Calculations on an interstitial hydrogen atom in orthorhombic ZnMgO2 (space group Pmc2_1) (ordered alloy) with DD-RSH-CAM (remark: a lower state may be missing; the host's gap may be too wide; this method missed its lab check) yield a (+/-) transition level above the valence band of 5.28 eV and a (+/-) transition level below the conduction band of 0.45 eV.
Calculations on a complex of an arsenic substitutional on silicon and a boron substitutional on carbon in 4H-SiC (on the quasi-cubic site of C and the quasi-cubic site of Si, net spin 1 μB at charge +1 and 0 μB at charge 0) with DD-r2SCAN yield a (+/0) donor level above the valence band of 0.23 eV and a (+/0) donor level below the conduction band of 3.27 eV.
With r2SCAN+rVV10 with HSE06 band edges, we obtain for a gold substitutional on bismuth in rhombohedral Bi2Se3 (remark: spin-orbit coupling matters here, and is left out; less sure for a partly filled d or f shell; a charge may not be stable; this method missed its lab check) a (2+/0) transition level above the valence band of 0.22 eV and a (2+/0) transition level below the conduction band of 0.59 eV.
Calculations on Sn adsorbed on free-standing monolayer 1T-HfS2 with HSE06 hybrid DFT (remark: such values missed their lab check) yield a (2+/+) double donor level above the valence band of 1.49 eV, a (2+/+) double donor level below the conduction band of 0.69 eV, a (+2/+1) charge transition level relative to the vacuum level of -5.57 eV, a (+/0) donor level above the valence band of 1.85 eV, a (+/0) donor level below the conduction band of 0.33 eV and a (+1/0) charge transition level relative to the vacuum level of -5.21 eV.
With HSE06 hybrid DFT, we obtain for freestanding 2H-WSe2 (monolayer, 4% biaxial tensile strain) with one adsorbed W atom (remark: the adatom has sunk in, nearly as a split interstitial; the same atoms are lower as another defect; such values missed their lab check) a (+/0) donor level above the valence band of 0.23 eV, a (+/0) donor level below the conduction band of 1.26 eV and a (+1/0) charge transition level relative to the vacuum level of -5.36 eV.
With r2SCAN with HSE06 band edges, we obtain for an interstitial molybdenum atom in rhombohedral TiBaO3 (remark: a lower state may be missing; less sure for a partly filled d or f shell; an unsure finite-size correction; the host's gap is unsure; the guest may have taken a host atom's site) a (6+/5+) transition level above the valence band of 2.10 eV, a (6+/5+) transition level below the conduction band of 1.86 eV, a (5+/4+) transition level above the valence band of 2.35 eV and a (5+/4+) transition level below the conduction band of 1.61 eV.
Calculations on Sn on Hf's site in HfSiO4 (space group I41/amd) (net spin 0 μB at charge 0 and 1 μB at charge -1) with HSE06 hybrid DFT (remark: one charge is never the lowest (negative U)) yield a (0/-) acceptor level above the valence band of 5.19 eV and a (0/-) acceptor level below the conduction band of 2.05 eV.
Calculations on C on O's site next to Sn on Hf's site in monoclinic HfO2 (space group P21/c) (in its lowest form at each charge) with DD-r2SCAN (remark: not checked against measurements) yield a (4+/2+) transition level above the valence band of 2.90 eV, a pressure coefficient of the (+4/+2) charge transition level with respect to the valence band edge of -17 meV/GPa and a pressure derivative of the (+4/+2) level depth below the conduction-band minimum of 25 meV/GPa.
Calculations on an extra Zn atom in amorphous La2Si2O7 (mean over cells' lowest sites) with HSE06 on r2SCAN geometries (remark: not checked against measurements; a learned potential made the glass) yield a (2+/0) transition level above the valence band of 4.30 eV.
Calculations on Pd on Sc's site in ScAl7N8 (space group Cm) (an ordered alloy) with r2SCAN with HSE06 band edges (remark: less sure for a partly filled d or f shell; the host's gap may be too narrow) yield a (2+/+) double donor level above the valence band of 0.83 eV, a (2+/+) double donor level below the conduction band of 4.51 eV, a (+/0) donor level above the valence band of 1.64 eV, a (+/0) donor level below the conduction band of 3.71 eV, a (0/-) acceptor level above the valence band of 3.01 eV and a (0/-) acceptor level below the conduction band of 2.33 eV.
Calculations on a nitrogen substitutional on oxygen in anatase (TiO2) (net spin moment: 0 μB for charge +1, 1 μB for charge 0, metastable defect configuration for charge +1) with r2SCAN meta-GGA (remark: one charge is never the lowest (negative U); a lower electronic state was found; the host itself traps this carrier about as well; this method missed its lab check) yield a (+/0) donor level above the valence band of 0.04 eV and a (+/0) donor level below the conduction band of 2.49 eV.
With DD-RSH-CAM, we obtain for a carbon substitutional on zinc in cubic Zn7MgSe8 (space group F-43m) (site 24g of an ordered alloy, 4 Se neighbours, ⟨d⟩ = 2.46 Å) a (2+/+) double donor level above the valence band of 1.20 eV, a (2+/+) double donor level below the conduction band of 2.00 eV, a (+/0) donor level above the valence band of 1.88 eV, a (+/0) donor level below the conduction band of 1.32 eV, a (0/-) acceptor level above the valence band of 2.33 eV and a (0/-) acceptor level below the conduction band of 0.88 eV.
Calculations on intralayer interstitial H in free-standing monolayer MoTe2 (2H phase) with rev-vdW-DF2 (remark: its spin or shape changed in this method; such values missed their lab check) yield a (0/-) acceptor level above the valence band of 1.26 eV, a (0/-) acceptor level below the conduction band of -0.15 eV and a (0/-1) charge transition level relative to the vacuum level of -3.82 eV.
With DD-RSH-CAM, we obtain for an interstitial titanium atom in triclinic Ge4Se3S (space group P-1) (ordered alloy) (remark: a lower state may be missing; less sure for a partly filled d or f shell; this method missed its lab check) a (3+/2+) triple donor level above the valence band of 0.47 eV, a (3+/2+) triple donor level below the conduction band of 0.94 eV, a (2+/0) transition level above the valence band of 0.92 eV, a (2+/0) transition level below the conduction band of 0.49 eV, a (0/-) acceptor level above the valence band of 1.20 eV and a (0/-) acceptor level below the conduction band of 0.21 eV.
With r2SCAN meta-GGA, we obtain for a complex of a magnesium substitutional on gallium and a zinc substitutional on gallium in GaN (most favourable atomic arrangement for each defect charge) (remark: the pair may not be bound; its two charges lie on unlike sites or axes; not checked against measurements) a (-/2-) double acceptor level above the valence band of 0.77 eV, a pressure coefficient of the (-1/-2) charge transition level with respect to the valence band edge of 5 meV/GPa and a pressure derivative of the (-1/-2) level depth below the conduction-band minimum of 30 meV/GPa.
Calculations on a complex of a phosphorus substitutional on silicon and an yttrium substitutional on zirconium in tetragonal ZrSiO4 (space group I4_1/amd) (most favourable atomic arrangement for each defect charge) with DD-r2SCAN (remark: not checked against measurements) yield a (+/0) donor level above the valence band of 0.69 eV, a pressure coefficient of the (+1/0) charge transition level with respect to the valence band edge of -10 meV/GPa and a pressure derivative of the (+1/0) level depth below the conduction-band minimum of 37 meV/GPa.